DFT results

a study of an altermagnet's splitting in HSE06 (with r2SCAN's k-mesh correction) gives SrCaMnSb2 (Cc) (remark: from a coarse k-mesh) an average altermagnetic spin splitting (HSE06) of 0.024 eV.
a study of an altermagnet's splitting in HSE06 (with r2SCAN+U's k-mesh correction) predicts that Cr1 Lu1 O3 (Pnma) has an average altermagnetic spin splitting (HSE06) of 0.022 eV.
a test of r2SCAN+rVV10's magnetic order (no splitting calculated) predicts that Mn1 Na1 Sb1 (P4/nmm) has an average altermagnetic spin splitting (HSE06) of 0.000 eV.
a test of r2SCAN+U+rVV10's magnetic order (no splitting calculated) predicts that Br3 K1 V1 (P6_3/mmc) has an average altermagnetic spin splitting (HSE06) of 0.000 eV.
a test of r2SCAN+U's magnetic order (no splitting calculated) predicts that NaNi(SO4)F (C2/c) has an average altermagnetic spin splitting (HSE06) of 0.000 eV.
a study of an altermagnet's splitting in HSE06 (with r2SCAN+rVV10's k-mesh correction) gives Cs1 Mn1 O4 P1 (Pna2_1) (remark: from a coarse k-mesh) an average altermagnetic spin splitting (HSE06) of 0.015 eV.
a test of r2SCAN+rVV10's magnetic order (no splitting calculated) predicts that KFeTaN3 (Cc) has an average altermagnetic spin splitting (HSE06) of 0.000 eV.
HSE06 gives Cs3Ti2Br9 (P63/mmc) an average altermagnetic spin splitting (HSE06) of 0.000 eV.
a study of an altermagnet's splitting in HSE06 (with r2SCAN+U's k-mesh correction) predicts that Mn2FeCl6 (Pnnm) (remark: from a coarse k-mesh) has an average altermagnetic spin splitting (HSE06) of 0.085 eV.
a study of an altermagnet's splitting in HSE06 (with r2SCAN's k-mesh correction) gives Cr1 Mn1 O4 Zn1 (C2/c) (remark: from a coarse k-mesh) an average altermagnetic spin splitting (HSE06) of 0.057 eV.
a test of r2SCAN's magnetic order (no splitting calculated) predicts that rutile-type VF2 has an average altermagnetic spin splitting (HSE06) of 0.000 eV.
a test of r2SCAN's magnetic order (no splitting calculated) gives H2 Mn1 Na2 O1 (Cmc2_1) an average altermagnetic spin splitting (HSE06) of 0.000 eV.
a test of r2SCAN+U's magnetic order (no splitting calculated) predicts that Ni2 O3 (Fddd) has an average altermagnetic spin splitting (HSE06) of 0.000 eV.
a study of an altermagnet's splitting in HSE06 (with r2SCAN+U's k-mesh correction) predicts that MnVO(PO4) (C2/c) (remark: from a coarse k-mesh) has an average altermagnetic spin splitting (HSE06) of 0.075 eV.
a test of r2SCAN+U's magnetic order (no splitting calculated) gives CoTa2O6 (P42/mnm) an average altermagnetic spin splitting (HSE06) of 0.000 eV.
a test of r2SCAN's magnetic order (no splitting calculated) gives Ba1 O4 Ru1 (Cc) an average altermagnetic spin splitting (HSE06) of 0.000 eV.
a study of an altermagnet's splitting in HSE06 (with r2SCAN+U's k-mesh correction) predicts that Ge1 Mn2 O4 (Fddd) (remark: from a coarse k-mesh) has an average altermagnetic spin splitting (HSE06) of 0.149 eV.
a study of an altermagnet's splitting in HSE06 (with r2SCAN+U's k-mesh correction) gives Cu1 Fe1 O5 P1 (C2/c) an average altermagnetic spin splitting (HSE06) of 0.081 eV.
a test of r2SCAN+U's magnetic order (no splitting calculated) predicts that Fe1 O6 Sr2 W1 (P2_1/c) has an average altermagnetic spin splitting (HSE06) of 0.000 eV.
a study of an altermagnet's splitting in HSE06 (with r2SCAN's k-mesh correction) predicts that Cr1 Mn2 O6 (P4_2/mnm) (remark: from a coarse k-mesh) has an average altermagnetic spin splitting (HSE06) of 0.032 eV.
a test of r2SCAN+rVV10's magnetic order (no splitting calculated) predicts that Li1 Mn1 S2 (Pnnm) has an average altermagnetic spin splitting (HSE06) of 0.000 eV.
a study of an altermagnet's splitting in HSE06 (with r2SCAN's k-mesh correction) predicts that Ba1 Cr1 H6 Ru1 (Cc) has an average altermagnetic spin splitting (HSE06) of 0.126 eV.
a study of an altermagnet's splitting in HSE06 (with r2SCAN's k-mesh correction) gives Fe2 O6 U1 (P2_1) (remark: from a coarse k-mesh) an average altermagnetic spin splitting (HSE06) of 0.045 eV.
a test of r2SCAN+U's magnetic order (no splitting calculated) predicts that Hg1 Mn1 O3 (R-3c) has an average altermagnetic spin splitting (HSE06) of 0.000 eV.